Calculations on gaseous Ru(OH)⁻ (quintet, anion of: hydroxoruthenium) with B2GP-PLYP-D3(BJ)//ωB97X-D3(BJ) (remark: the triplet is spin-contaminated, so the true gap may differ much; a ground state's spin is unsure) yield a quintet-to-triplet electronic energy change of 0.29 eV. Calculations on an interstitial C atom in Ni3Al (trinickel aluminide) (Pm-3m) (under 1 bar each of CH4 and H2, if no compound forms) with PBEsol on rescaled r2SCAN geometries (remark: not checked against measurements; run without spin, though r2SCAN would give the crystal moments; beyond the dilute limit, so only a formal value) yield a log10 of the carbon solubility (atoms per host atom) at 100 °C of -0.2, a log10 of the carbon solubility (atoms per host atom) at 400 °C of 1.8 and a log10 of the carbon solubility (atoms per host atom) at 800 °C of 3.0. Calculations on an interstitial O atom in As2Se3 (arsenic triselenide) (C2/m) with DFT-HSE06 (remark: a lower state may be missing; this method missed its lab check) yield a transition level (−2/0) above E_v of 0.56 eV and a transition level (−2/0) below E_c of 0.46 eV. Calculations on Al,Y-codoped t-Hf0.5Zr0.5O2 (P42/nmc) with 6.25% Al and 6.25% Y on the cation sublattice and 3.12% of O sites vacant for charge compensation (stress-free, one quasi-random Hf14Zr14Al2Y2O62 cell) with r2SCAN+rVV10 (remark: the tetragonal cell is distorted, and is tetragonal only on average) yield an effective coordination of Y atoms of 7.0, an average first-shell bond length of Y of 2.316 Å, an effective coordination of O atoms of 3.3 and an average first-shell bond length of O of 2.119 Å. With DFT-r2SCAN, we obtain for the complex formed by a vacant Si site and a vacant O site in alpha-quartz silica (net spin 1 μB at charge -1 and 0 μB at charge -2) (remark: it has rearranged away from the named sites; such values missed their lab check) a relaxation energy in charge state -1, from the equilibrium geometry of charge state -2 of 1.07 eV, a Huang–Rhys S of the final charge state -1 after a vertical transition at the geometry of charge state -2 of 23, an effective phonon energy ħΩ in charge state -1, along the -1/-2 configuration coordinate of 35 meV, a relaxation energy in charge state -2, from the equilibrium geometry of charge state -1 of 1.35 eV, a Huang–Rhys S of the final charge state -2 after a vertical transition at the geometry of charge state -1 of 30 and an effective phonon energy ħΩ in charge state -2, along the -1/-2 configuration coordinate of 37 meV. Calculations on c-[C(CHCH)CHCHCHCH]* + O* → c-[C(CHCH)CCHCHCH]* + OH* on Rh(211) with optB88-vdW//rev-vdW-DF2 (remark: the same calculation in rev-vdW-DF2 missed its lab check) yield a reaction barrier referenced to the separately adsorbed reactants of 1.06 eV. Calculations on lone Bi atom on a substrate-free h-BN monolayer with a four-atom hole left by taking out one N and its three nearest neighbours (where it lands) with r2SCAN+rVV10 (remark: this method missed its lab check) yield a vertical distance from the sheet midplane of 0.75 Å. Calculations on the gas-phase ligand exchange RuCp2 + AlCl3 → RuCpCl + AlCpCl2 with r2SCAN-D4//ωB97X-D3(BJ) (remark: not checked against measurements) yield an enthalpy change from reactants to products at 298 K of 237.1 kJ/mol. Calculations on gaseous WO2I (name: iododioxotungsten) with binary-encounter-Bethe (BEB) theory on Hartree-Fock orbitals with an ωB97M-V threshold (remark: not checked against measurements; Hartree-Fock's electronic state may differ from DFT's) yield a maximum total ionisation cross section by electron impact of 10.8 Å² and an incident electron energy at maximum ionization cross section of 76 eV. Calculations on the aqueous conversion of [Zn(H2PO4)(H2O)5]⁺ (octahedral, singlet, ligand bound by 1 phosphoryl O, protonated at phosphoryl O ×2) to [Zn(H2PO4)(H2O)4]⁺ (trigonal bipyramidal, singlet, ligand bound by 1 phosphoryl O, protonated at phosphoryl O ×2) (balanced by liquid water; ligand, in any protonation state: phosphate) with LC-ωPBE-D3(BJ)/SMD//B3LYP-D4 with no outer waters (remark: not checked against measurements) yield a standard ΔG at 25 °C of 6.5 kJ/mol. Calculations on gaseous SeHCl⁻ (doublet, anion of: chlorohydridoselenium) with ωB97X-D3(BJ) yield a net atomic charge of selenium in the Hirshfeld scheme of -0.38 e, a net atomic charge of hydrogen in the Hirshfeld scheme of 0.00 e, a net atomic charge of chlorine in the Hirshfeld scheme of -0.62 e, a Se Hirshfeld spin population of 0.68, a H Hirshfeld spin population of 0.01 and a Cl Hirshfeld spin population of 0.30. Calculations on the etch step *TaOF2 + *F → TaOF3(g) (the Ta is an adatom, and takes F from the terrace) on Ta(110) with 3.3 F/nm² on the terrace (1.23 nm² cell) with rev-vdW-DF2//r2SCAN+rVV10 (remark: not checked against measurements; its electronic state is in doubt) yield an activation energy E_a of 0.74 eV, a reverse barrier height referenced to the adsorbed products of 0.22 eV and a max_(i<j) (E_j − E_i) along the reaction path, including desorption of 3.25 eV. With rev-vdW-DF2, we obtain for SiCl2I2(a) → SiClI2(a) + Cl(a) on the Si-terminated (10-12) face of TaSi2 (remark: not checked against measurements) an energy of reaction with all species adsorbed separately of -1.40 eV. With B3LYP-D4/C-PCM with no outer waters, we obtain for Cu(C3H3NS)(H2O)3⁺ (aq) (distorted tetrahedral, singlet, ligand bound by 1 ring N; ligand, in any protonation state: thiazole) a highest harmonic frequency of 3840 cm^-1. With RPBE//rev-vdW-DF2, we obtain for TiBr4 (titanium tetrabromide) (Pa-3) (remark: not checked against measurements) a formation free energy at 200 °C including harmonic vibrational contributions, with solid Ti and Br2 gas at 1 bar as reference states of -0.960 eV atom⁻¹, a formation free energy at 300 °C including harmonic vibrational contributions, with solid Ti and Br2 gas at 1 bar as reference states of -0.905 eV atom⁻¹ and a formation free energy at 400 °C including harmonic vibrational contributions, with solid Ti and Br2 gas at 1 bar as reference states of -0.851 eV atom⁻¹. Calculations on the gas-phase reaction FeCp(SiH3)(CO)2 → FeCp(CO)2 + SiH3 with ωB97M(2)//PBE0-D3(BJ) (remark: not checked against measurements; far from the other functionals) yield a bond dissociation enthalpy, ΔH_298 of 341.8 kJ/mol.